Relaxed structures from a DFT study of La on Hf's site next to interstitial H in HfO2 (P21/c)

They can include metastable forms and reference structures, such as a clean host or a free molecule. Learned potentials proposed many of the starting structures, and made any amorphous part.

A periodic cell (HHf47LaO96, charge +1, net moment 1 μB), relaxed in r2SCAN:
145
Lattice="-4.2421 10.3633 -5.2226 4.2421 10.3633 5.2226 11.0983 -5.1817 -5.2226" pbc="T T T"
Hf 7.773 7.547 -8.943
O 6.151 6.457 -7.921
O 6.676 3.918 -7.744
O 6.74 9.153 -7.734
O 8.465 1.752 -7.012
O 8.454 6.941 -7.011
O 3.341 7.234 -6.912
Hf -0.013 7.961 -6.748
Hf 5.279 8.073 -6.742
La 2.296 5.206 -6.352
H 2.959 7.98 -6.415
Hf 7.346 0.204 -6.316
Hf 7.304 5.415 -6.314
Hf 2.187 10.604 -6.304
Hf 7.348 10.627 -6.3
O 9.027 4.338 -6.056
O 9.059 9.527 -6.063
O 9.059 -0.84 -6.048
O 4.417 4.368 -5.974
O -1.173 9.495 -6.045
O 3.945 9.516 -6.047
O 10.852 -3.858 -5.316
O 5.758 1.348 -5.333
O 10.843 1.344 -5.322
O 0.577 6.549 -5.26
O 10.838 6.512 -5.336
O 5.762 6.589 -5.295
O 0.61 11.696 -5.34
O 5.738 11.716 -5.333
O 10.854 11.703 -5.341
O 6.307 3.902 -5.053
O 1.165 9.023 -5.127
O 6.271 9.08 -5.116
O 8.051 0.847 -4.401
O 8.042 6.042 -4.404
O -2.183 11.187 -4.391
O 2.928 11.235 -4.415
O 8.067 11.226 -4.389
O 3.007 6.052 -4.244
Hf 9.796 10.133 -4.163
Hf 9.798 -0.202 -4.139
Hf 9.767 4.98 -4.14
Hf -0.441 10.129 -4.143
Hf 4.638 10.138 -4.129
Hf 9.771 15.331 -4.124
Hf 4.707 5.011 -3.982
Hf 6.893 2.337 -3.67
Hf 11.99 2.385 -3.701
Hf 1.741 7.536 -3.663
Hf 6.895 7.581 -3.682
Hf 11.991 7.553 -3.692
Hf 1.719 12.74 -3.71
Hf 6.831 12.727 -3.728
Hf 12.018 12.742 -3.724
O 3.491 3.446 -3.451
O -1.607 13.78 -3.46
O 8.66 -1.731 -3.448
O 8.589 3.455 -3.437
O -1.604 8.606 -3.445
O 3.478 8.64 -3.411
O 8.624 8.628 -3.449
O 3.379 13.845 -3.431
O 8.549 13.839 -3.397
O 5.303 16.854 -2.815
O 5.297 1.258 -2.718
O 10.418 1.273 -2.714
O 0.172 6.42 -2.686
O 10.419 6.441 -2.73
O 5.335 6.463 -2.658
O 0.155 11.602 -2.723
O 5.291 11.567 -2.722
O 10.436 11.6 -2.748
O 5.645 14.13 -2.652
O 5.816 -1.244 -2.509
O 0.685 3.921 -2.485
O 5.802 3.928 -2.464
O 10.907 3.943 -2.511
O 0.678 9.099 -2.503
O 5.804 9.093 -2.501
O 10.923 9.114 -2.506
O 0.661 14.29 -2.5
O 2.488 1.735 -1.768
O 7.621 1.731 -1.799
O 12.72 1.779 -1.778
O 7.633 6.918 -1.792
O 12.713 6.925 -1.756
O 2.448 12.072 -1.805
O 7.562 12.174 -1.756
O 2.499 17.274 -1.793
O 2.465 6.949 -1.733
Hf 9.391 13.033 -1.62
Hf -0.884 2.8 -1.516
Hf 4.205 2.814 -1.515
Hf 9.352 2.819 -1.532
Hf -0.896 7.985 -1.518
Hf 4.206 8 -1.503
Hf 9.345 7.996 -1.54
Hf 4.145 13.118 -1.535
Hf -0.888 13.161 -1.53
Hf 1.332 0.199 -1.079
Hf 1.315 5.396 -1.079
Hf 6.443 5.415 -1.056
Hf 11.548 5.395 -1.084
Hf 1.298 10.561 -1.081
Hf 6.418 10.567 -1.089
Hf 1.324 15.754 -1.097
O 3.056 4.348 -0.834
O 8.161 4.322 -0.819
O 13.283 4.339 -0.79
O 3.039 9.512 -0.806
O 8.183 9.538 -0.837
O 3.044 14.687 -0.825
O 4.851 6.523 -0.09
O 10.001 6.536 -0.144
O 4.845 11.64 -0.121
O 0.253 3.837 0.111
O 5.338 3.848 0.108
O 10.483 3.856 0.077
O 0.233 9.026 0.108
O 5.363 9.023 0.105
O 10.477 9.05 0.094
O 0.254 14.193 0.102
O 0.252 19.389 0.106
O 5.24 14.076 0.158
O 7.167 6.055 0.815
O 2.048 11.215 0.826
O 7.162 11.212 0.823
O 2.039 16.372 0.827
O 2.035 6.017 0.851
O 12.258 6.028 0.919
Hf 3.78 4.976 1.092
Hf 8.873 4.954 1.07
Hf 3.781 10.15 1.086
Hf 8.878 10.153 1.089
Hf 3.775 15.318 1.098
Hf 5.994 7.564 1.531
Hf 11.109 7.622 1.451
Hf 5.986 12.709 1.547
O 2.619 8.629 1.797
O 7.729 8.639 1.791
O 2.609 13.8 1.813
O 4.426 6.442 2.507
O 4.422 11.61 2.515
O 4.931 9.11 2.721
Hf 3.362 8 3.701

A periodic cell (HHf47LaO96), relaxed in r2SCAN:
145
Lattice="-4.2421 10.3633 -5.2226 4.2421 10.3633 5.2226 11.0983 -5.1817 -5.2226" pbc="T T T"
La 7.809 7.664 -9.015
O 6.111 6.348 -7.825
O 6.677 3.883 -7.717
O 6.545 9.226 -7.658
O 8.455 1.754 -6.988
O 3.33 6.936 -7
Hf 5.069 2.798 -6.754
Hf 0.024 7.982 -6.759
O 8.469 7.057 -6.675
Hf 5.067 7.983 -6.735
Hf 7.268 0.219 -6.319
Hf 7.217 5.322 -6.252
Hf 2.194 5.39 -6.31
Hf 2.194 10.58 -6.304
Hf 7.292 10.621 -6.302
H 8.107 7.846 -6.231
O 8.929 -0.88 -6.053
O 9.038 4.403 -6.091
O -1.128 9.503 -6.102
O 3.93 4.334 -6.031
O 3.92 9.517 -6.036
O 9.033 9.482 -6.037
O 10.772 -3.923 -5.454
O 5.703 1.355 -5.32
O 10.832 1.39 -5.333
O 0.63 6.513 -5.328
O 5.705 6.527 -5.278
O 10.879 6.537 -5.304
O 0.624 11.701 -5.314
O 5.729 11.702 -5.338
O 10.852 11.686 -5.328
O 6.219 3.851 -5.108
O 1.155 9.01 -5.123
O 6.245 9.011 -5.094
O 7.987 0.853 -4.394
O 2.914 6.022 -4.383
O -2.179 10.989 -4.4
O 2.929 11.21 -4.394
O 8.038 11.224 -4.392
O 7.973 5.971 -4.32
Hf 9.706 -0.175 -4.147
Hf 4.632 4.97 -4.108
Hf 9.75 4.982 -4.131
Hf -0.427 10.113 -4.149
Hf 4.66 10.142 -4.135
Hf 9.757 10.144 -4.132
Hf 9.778 15.333 -4.134
Hf 6.848 2.381 -3.678
Hf 11.976 2.39 -3.712
Hf 6.845 7.547 -3.657
Hf 11.985 7.545 -3.682
Hf 1.765 7.557 -3.69
Hf 1.775 12.743 -3.699
Hf 6.865 12.747 -3.698
Hf 11.988 12.73 -3.693
O 8.6 3.429 -3.457
O -1.581 8.554 -3.458
O 3.524 13.777 -3.456
O 8.61 -1.764 -3.449
O 3.488 3.436 -3.408
O 3.5 8.62 -3.433
O 8.592 8.606 -3.442
O 8.595 13.814 -3.426
O -1.338 13.847 -3.324
O 5.284 1.256 -2.703
O 10.398 1.311 -2.739
O 0.19 6.438 -2.713
O 5.279 6.426 -2.689
O 10.386 6.438 -2.72
O 0.185 11.622 -2.692
O 5.303 11.613 -2.728
O 10.393 11.61 -2.722
O 5.301 16.789 -2.731
O 5.815 -1.247 -2.513
O 0.692 3.928 -2.536
O 5.788 3.926 -2.494
O 10.9 3.942 -2.511
O 0.696 9.106 -2.498
O 5.79 9.109 -2.49
O 10.886 9.107 -2.515
O 5.804 14.291 -2.505
O 0.875 14.323 -2.448
O 7.598 1.745 -1.786
O 12.718 1.729 -1.803
O 2.499 6.933 -1.781
O 12.694 6.909 -1.804
O 2.497 12.102 -1.783
O 7.588 12.111 -1.786
O 2.518 17.309 -1.792
O 2.463 1.754 -1.74
O 7.58 6.949 -1.747
Hf -0.923 2.817 -1.555
Hf 4.207 2.807 -1.503
Hf 9.333 2.813 -1.538
Hf -0.909 8.007 -1.529
Hf 4.223 7.997 -1.516
Hf 9.327 7.99 -1.521
Hf -0.674 13.244 -1.477
Hf 4.231 13.166 -1.527
Hf 1.336 0.17 -1.096
Hf 1.3 5.418 -1.102
Hf 6.441 5.395 -1.081
Hf 11.545 5.388 -1.083
Hf 1.333 10.57 -1.076
Hf 6.434 10.58 -1.083
Hf 1.385 15.808 -1.071
O 3.016 4.309 -0.783
O 8.175 4.347 -0.842
O 13.248 4.291 -0.81
O 3.06 9.514 -0.819
O 8.174 9.536 -0.836
O 3.103 14.712 -0.819
O 4.882 6.542 -0.107
O 9.975 6.517 -0.111
O 4.865 11.7 -0.122
O 0.096 4.002 -0.048
O 10.467 3.841 0.103
O 5.364 3.856 0.107
O 5.368 9.037 0.116
O 10.454 9.027 0.105
O 0.232 9.055 0.106
O 0.284 14.238 0.124
O 5.384 14.197 0.103
O 0.236 19.361 0.106
O 2.036 6.017 0.83
O 7.158 6.009 0.84
O 12.28 6.027 0.823
O 2.066 11.216 0.827
O 7.161 11.208 0.838
O 2.072 16.39 0.842
Hf 3.83 5.026 1.081
Hf 8.901 4.964 1.084
Hf 3.791 10.15 1.092
Hf 8.898 10.154 1.089
Hf 3.812 15.326 1.087
Hf 6.022 7.57 1.522
Hf 11.115 7.555 1.511
Hf 5.993 12.736 1.527
O 2.619 8.627 1.79
O 7.762 8.604 1.759
O 2.614 13.808 1.778
O 4.445 6.451 2.513
O 4.438 11.618 2.467
O 4.927 9.095 2.719
Hf 3.345 7.982 3.704

A periodic cell (HHf47LaO96, charge -2), relaxed in r2SCAN:
145
Lattice="-4.2421 10.3633 -5.2226 4.2421 10.3633 5.2226 11.0983 -5.1817 -5.2226" pbc="T T T"
Hf 7.73 7.562 -8.904
O 6.171 6.422 -7.936
O 6.686 3.92 -7.735
O 6.669 9.049 -7.679
O 8.511 1.71 -7.11
O 3.373 6.896 -7.022
O 8.493 6.914 -7.017
Hf 5.103 2.822 -6.758
Hf -0.016 8.011 -6.728
Hf 5.092 7.991 -6.711
Hf 7.322 0.22 -6.374
Hf 2.194 5.396 -6.3
Hf 7.318 5.399 -6.318
Hf 7.354 10.549 -6.3
Hf 2.216 10.641 -6.253
O 9.017 -0.906 -6.066
O 9.051 4.335 -6.091
O 3.905 4.303 -6.026
O -1.203 9.521 -6.045
O 9.072 9.489 -6.043
O 3.915 9.438 -5.939
O 5.734 1.319 -5.356
O 10.852 1.345 -5.364
O 10.842 -3.833 -5.331
O 0.622 6.506 -5.336
O 5.725 6.489 -5.327
O 10.855 6.509 -5.339
O 0.504 11.661 -5.308
O 10.869 11.698 -5.345
O 6.208 3.841 -5.153
O 5.843 11.531 -5.168
O 1.092 8.999 -5.105
O 6.267 8.969 -5.09
O 6.3 14.283 -4.984
O 8.146 0.965 -4.661
O 2.928 6.017 -4.396
O 8.054 6.058 -4.419
O -2.217 11.2 -4.378
O 8.144 11.264 -4.409
O 2.871 11.006 -4.232
Hf 9.746 -0.202 -4.143
Hf 9.773 4.934 -4.141
Hf 4.67 4.952 -4.129
Hf 4.678 10.086 -4.073
Hf 9.797 10.136 -4.146
Hf -0.455 10.155 -4.129
Hf 9.764 15.341 -4.14
Hf 6.861 2.297 -3.789
Hf 1.826 12.727 -3.823
Hf 11.983 2.386 -3.701
Hf 1.761 7.544 -3.702
Hf 6.886 7.537 -3.686
Hf 11.974 7.531 -3.706
Hf 6.888 12.727 -3.671
Hf 11.998 12.736 -3.731
O 8.501 3.488 -3.571
O -1.614 8.608 -3.467
O 3.562 13.759 -3.51
O 8.582 -1.684 -3.392
O 3.484 3.464 -3.406
O 3.525 8.521 -3.412
O 8.597 8.647 -3.421
O -1.639 13.813 -3.426
O 8.607 13.834 -3.407
O 10.562 1.141 -2.774
O 5.233 1.306 -2.725
O 0.191 6.424 -2.741
O 5.297 6.421 -2.709
O 10.373 6.449 -2.716
O 0.194 11.619 -2.728
O 5.3 11.617 -2.667
O 10.425 11.617 -2.737
O 5.302 16.835 -2.707
O 10.975 3.977 -2.574
O 5.776 -1.222 -2.481
O 0.66 3.92 -2.486
O 5.837 3.914 -2.494
O 0.689 9.103 -2.511
O 5.793 9.109 -2.473
O 10.914 9.086 -2.524
O 0.696 14.289 -2.527
O 5.787 14.297 -2.452
O 7.721 1.139 -2.288
O 12.738 1.743 -1.776
O 2.478 1.758 -1.773
O 2.472 6.919 -1.772
O 12.719 6.878 -1.824
O 7.559 7.002 -1.751
O 2.487 12.134 -1.807
O 7.624 12.089 -1.787
O 2.475 17.32 -1.756
Hf -0.851 13.151 -1.55
Hf -0.908 2.792 -1.53
Hf 4.248 2.809 -1.509
Hf -0.886 7.987 -1.547
Hf 4.207 7.979 -1.507
Hf 9.327 8.002 -1.515
Hf 4.222 13.158 -1.524
La 9.148 2.697 -1.431
Hf 1.327 0.231 -1.075
Hf 1.314 5.395 -1.079
Hf 6.407 5.429 -1.057
Hf 11.517 5.379 -1.086
Hf 1.334 10.596 -1.12
Hf 6.434 10.586 -1.063
Hf 1.332 15.757 -1.112
O 3.078 14.714 -0.862
O 3.028 4.323 -0.815
O 13.266 4.329 -0.812
O 8.187 4.624 -0.789
O 3.066 9.526 -0.839
O 8.169 9.527 -0.798
H 6.788 2.283 -0.512
O 4.837 6.553 -0.084
O 9.99 6.567 -0.085
O 4.86 11.711 -0.091
O 0.218 3.86 0.135
O 5.294 3.913 0.114
O 0.252 9.023 0.074
O 5.361 9.05 0.127
O 10.484 9.061 0.117
O 0.275 14.195 0.089
O 5.353 14.206 0.136
O 0.233 19.401 0.104
O 2.057 6.049 0.813
O 12.317 6.098 0.805
O 2.061 11.216 0.795
O 7.168 11.234 0.833
O 2.055 16.374 0.801
O 7.11 6.043 0.917
Hf 3.768 4.972 1.1
Hf 8.9 5.025 1.115
Hf 3.783 10.155 1.09
Hf 8.896 10.151 1.113
Hf 3.781 15.321 1.082
Hf 11.123 7.585 1.535
Hf 6.002 12.749 1.546
Hf 5.981 7.582 1.553
O 2.642 8.621 1.784
O 7.722 8.641 1.802
O 2.612 13.791 1.769
O 4.42 6.443 2.514
O 4.425 11.617 2.502
O 4.92 9.126 2.736
Hf 3.346 7.996 3.707
